First-principles data

CuZnAsBr (R3m) by PBE+D3(BJ) => DOS near EF (about ±0.2 eV) 0.247 states/eV per atom, average Fermi velocity 6.752 10⁵ m/s